r²SCAN predicts that Ga4P2AsSb in Amm2 (-1.5% uniaxial strain along [100]) has an energy relative to the unstrained structure of 2.082 meV per atom and a uniaxial stress (+ tensile, − compressive) of -1.944 GPa.